First-principles data

Formula & Symmetry & System & Functional & Remark & Result \\
\hline
Si (silicon) & Fd3̄m, #227 & periodically ordered alloy containing 1 As_Si per 32 Si lattice sites, Si₃₁As (I4̄3m), uncharged cell, pure shear stress on (111) along [112̄], other stresses zero & PBEsol & - & τ_true at shear strain γ = 21% 5.95 GPa; τ_true at shear strain γ = 24.5% 6.37 GPa; τ_true at shear strain γ = 25.9% 6.42 GPa; τ_true at shear strain γ = 28% 6.32 GPa; τ_true at shear strain γ = 31.5% 6.17 GPa \\
slab model of the monoclinic ZrO₂ (1̄11) surface (P21/c, free-standing, 6 cation layers) & - & bare, doped with 1 Si for Zr per 44 Å² cell, dopants in the middle layers & one-shot HSE06 on r2SCAN+rVV10 orbitals and geometries & not checked against measurements & Si incorporation energy with uptake of α-cristobalite SiO2 and release of monoclinic ZrO₂ 2.200 eV per Si \\
MoF₆ on the 0.25 ML hcp-O (2×2) precovered Ru(0001) surface & - & adsorbed without dissociation, 0.99/nm² & r2SCAN+rVV10 & partly dissociated, with a bond stretched by over 18% & minimum F-Ru distance between adsorbate F and surface Ru 2.10 Å; minimum Mo-O distance between adsorbate Mo and surface O 2.12 Å; maximum change in Mo–F bond length upon adsorption 0.347 Å \\
Al-substituted polar orthorhombic Hf₀.₅Zr₀.₅O₂ with Al on 12.5% of cation sites and 3.12% of the O sites vacant to compensate it & - & fully relaxed Hf₁₄Zr₁₄Al₄O₆₂ supercell, one special quasi-random structure & r2SCAN+rVV10 & the polar phase is strongly distorted; a more distorted form of the stress-free polar phase is lower; linear only in small fields & orientationally averaged static dielectric constant, clamped cell 30.8; ε_aa(0) at fixed strain, a being the long axis 20.5; static relative permittivity ε_r along the b axis at constant strain 27.2; ε_cc(0) at fixed strain, c being the polar axis 44.7 \\
clean Ge(001)-(2×1) & - & reaction SiH2Cl2(g) → SiHCl2* + H* (dissociative adsorption; SiHCl2 goes to the Ge atom and H to the Si atom) at the two atoms of one dimer (bare Ge and bare Si), surface cell area 2.56 nm² & rev-vdW-DF2//r2SCAN+rVV10 & r2SCAN+rVV10 missed its lab check on barriers & activation barrier from the adsorbed state 0.50 eV; saddle-point energy relative to the separated reactants 0.07 eV; reverse barrier 1.79 eV; E_a,overall (largest energy increase from any state to a later one) 0.50 eV \\
HfO₂-on-SiO₂ dielectric stack on the (001) surface of silicon & - & O atom (bonded to 2 Si at 1.61 to 1.64 Å with an angle of 147°; 2.6 Å into the amorphous SiO2 from the Si/SiO2 interface at the channel's lower face) in a stack & HSE06 ΔSCF & atoms' shifts narrowly missed their lab check; one small model of the interface & O 1s CLS (ref. mean BE inside a-SiO₂ on the upper channel surface) 0.00 eV \\
amorphous In-Ga-Zn-O (In:Ga:Zn = 4:2:3) & - & O atom (neighbours In at 2.10 Å (which has 5 O), In at 2.11 Å (5 O), In at 2.17 Å (6 O); H at 2.09 Å; 2.09 Å from the defect) at interstitial H (charge 0; as H on metal; nearest metals Zn at 1.8 Å, Ga at 2.6 Å, Zn at 2.8 Å, In at 2.8 Å and In at 3.1 Å) & LAK on r2SCAN geometries & a learned potential made the glass; the structure isn't a minimum in HSE06; this form is never the stable one in HSE06 & ¹⁷O isotropic hyperfine coupling constant -53.5 MHz; principal ¹⁷O HFCC (smallest in magnitude) -36.3 MHz; intermediate-magnitude principal value of the ¹⁷O hyperfine tensor -36.5 MHz; ¹⁷O hyperfine principal value (largest in magnitude) -87.7 MHz \\
gas-phase dissociative ionization e⁻ + ZrCl(OMe)3 → Zr(OMe)3 + Cl⁺ + 2 e⁻ & - & - & B2GP-PLYP-D3(BJ)//ωB97X-D3(BJ) & not checked against measurements & thermodynamic threshold energy at 0 K 18.11 eV \\
gas-phase reaction Cu(nacnac)(OH2) → Cu(nacnac) + H2O & - & nacnac: N,N'-dimethyl-2,4-pentanediiminato & PBE0-D3(BJ) & - & initial-state Cu-O bond length for the ligand that is lost 2.133 Å; total Wiberg-Mayer bond index to the leaving ligand 0.15; relaxed force constant of the breaking bond 37 N/m; q_Bader(leaving ligand) in the reactant 0.04 e; electronic dissociation energy with fragments kept at their geometries in the reactant 43 kJ/mol \\
4H-silicon carbide & P6₃mc, #186 & substitutional manganese impurity at the silicon site, 4H polytype, charge -2, spin 5/2, on the hexagonal site of Si, about C3v symmetry, nucleus: C with 3 Si at 1.81 to 1.82 Å and 1 Mn at 2.07 Å, 2.07 Å from the atom with the most spin, mean of 3 alike & PBEsol on HSE06 geometries & - & A_iso(¹³C) -5.21 MHz; ¹³C anisotropic hyperfine parameter b (A∥ = a + 2b) 1.40 MHz; net unpaired spin inside the atomic Voronoi polyhedron 0.082 electrons \\
single gas-phase pair of neutral Sn and Xe atoms & - & lowest state found, referenced to the free atoms & scalar-relativistic Hartree-Fock & not checked against measurements & interaction energy at a separation of 0.8 Å 790.4 eV; interaction energy at a separation of 0.9 Å 506.5 eV; interaction energy at a separation of 1 Å 325.1 eV; interaction energy at a separation of 1.1 Å 213.0 eV; interaction energy at a separation of 1.2 Å 143.4 eV; interaction energy at a separation of 1.3 Å 99.12 eV \\
amorphous Ta₂O₅ film surface with an areal OH density of 4.7/nm² & - & (cyclopentadienyl)tris(dimethylamido)hafnium adsorbed, 1.27 nm² surface unit cell & HSE06-D3(BJ)//r2SCAN+rVV10 & not checked against measurements; one patch of a glass that a learned potential made; the slab has a lower form & non-dissociative adsorption energy (negative if bound) -2.10 eV \\
adlayer of atomic Ru on Ru/Si-terminated CsCl-type RuSi(110) & - & 0.97 nm² surface supercell & rev-vdW-DF2 & not checked against measurements; lies above a mixture of thinner and denser layers in rev-vdW-DF2 & mean formation energy per adsorbate under Ru-rich conditions (μ_Ru of the bulk solid) at 4.1 nm⁻² 1.58 eV; mean formation energy per adsorbate under Ru-rich conditions (μ_Ru of the bulk solid) at 6.2 nm⁻² 1.37 eV \\
centrosymmetric orthorhombic (Pbcn) Hf₀.₅Zr₀.₅O₂ with Ce dopants on 6.25% of the metal sites & - & fully relaxed Hf₁₅Zr₁₅Ce₂O₆₄ supercell, one special quasi-random structure & PBEsol & not checked against measurements & energy relative to the polar orthorhombic Pca2_1 phase 84.4 meV per formula unit \\
gas-phase dissociative ionization e⁻ + SnH2(tBu) → SnH2 + tBu⁺ + 2 e⁻ & - & - & B2GP-PLYP-D3(BJ)//ωB97X-D3(BJ) & not checked against measurements & thermodynamic threshold energy at 0 K 8.07 eV \\
bare Pt(111) & - & reaction Ru(tmm)(CO)3 → Ru(tmm)(CO)2* + CO* (Ru(tmm)(CO)3 = tricarbonyl(trimethylenemethane)ruthenium) at a full inhibitor layer of trimethoxy(propyl)silane (bound by Si(nPr)(OMe)3 → SiC6H15O3* + ½ H2; 1.8 per nm²), less one molecule per cell,, 1.67 nm² cell & r2SCAN+rVV10 & - & Bader net atomic charge of the reacting Ru at the saddle point 0.69 e; Bader net atomic charge of the reacting C at the saddle point 1.02 e \\
elementary step C₂H₄* → CH₂CH* + H* on CH₃C-covered Rh(111) with 6.0 preadsorbed CH₃C per nm² & - & 1.01 nm² surface supercell & RPBE//rev-vdW-DF2 & - & E_TS − E(separately adsorbed products) 0.71 eV; ΔE_a,app (covered − clean), with gas-phase reference states 0.88 eV \\
gas-phase reaction Al(CH3CH(CH3)O)(CH3)2 → Al(CH3CHO)(CH3)2 + CH3 & - & - & a collision-limit estimate on ωB97M-V//PBE0-D3(BJ) with Lindemann falloff & not checked against measurements & decadic logarithm of the maximum rate coefficient in s⁻¹ at 300 °C in 100 Pa of N₂ -12.8 \\
AlH₂(CH₂CHCH₂)* fragmentation step giving AlH₂* + CH₂CHCH₂* on a CoAl(110) slab with an Al/Co mixed termination & - & - & optB88-vdW//rev-vdW-DF2 & this method puts whole depositions too far uphill & reaction energy with each species adsorbed separately -0.14 eV \\
m-phase ZrO₂ (P21/c), Ta dopant at 12.5% of cation sites, compensating cation vacancies at 3.12% of cation sites & - & fully relaxed Zr₂₇Ta₄O₆₄ supercell, one special quasi-random structure & r2SCAN+rVV10 & not checked against measurements & energy relative to the polar orthorhombic Pca2_1 phase -36.5 meV per formula unit \\
a-Ga-Zn-O (cation ratio Ga:Zn = 1:1) & - & Zn atom (neighbours O at 1.91, 2.00, 2.05 and 2.16 Å; H at 1.76 Å; nearest metal Zn at 2.88 Å; 1.76 Å from the defect) at interstitial H (charge 0; as H on metal; nearest metals Zn at 1.8 Å, Zn at 1.9 Å, Ga at 2.5 Å, Ga at 3.2 Å and Zn at 3.5 Å) & HSE06 on r2SCAN geometries & a learned potential made the glass; the structure isn't a minimum in HSE06; this form is never the stable one in HSE06 & spin-up minus spin-down s-electron count in the atomic PAW sphere -0.008 electrons; α minus β p-electron population in the atom's PAW sphere 0.010 electrons; d-projected spin population within the atomic PAW sphere 0.054 electrons \\
cyclo[C(CH₂)CHCHCHCH](ads) on HfSi(210) (Si-terminated, axis convention b < c < a) & - & - & detailed balance with unit sticking on rev-vdW-DF2 & this method missed its lab check on binding energies & log10(k_des/s⁻¹) at 200 °C -7.2; log10(k_des/s⁻¹) at 300 °C -2.7; log10(k_des/s⁻¹) at 400 °C 0.4 \\
aqueous cleavage of the Si-O bond of SiH(SiH3)2-OH (a cluster model of silicon) by HF2⁻ & - & 3 extra explicit H2O, [etchant] = 1 M, associative pathway & ωB97M-V/SMD//B3LYP-D4 & this method missed its lab check & largest free energy barrier at 25 °C measured from the reactants or any preceding minimum 51.3 kJ/mol; log10 k (Eyring, per bond, k in s⁻¹, 25 °C, 1 M etchant) 3.8; log10 of the dilute-limit bimolecular TST rate constant per bond in M⁻¹ s⁻¹ at 25 °C 3.8 \\
diffusion of the pair of substitutional S and a vacancy on Si sites along the (211) twin boundary in C11b WSi2 & - & - & r2SCAN & not checked against measurements & migration barrier along [12̄0] 2.02 eV; migration barrier along [215̄] 2.38 eV; lowest-direction migration energy relative to bulk 0.74 eV; migration barrier in the easiest direction minus the bulk's, plus the segregation energy -0.98 eV \\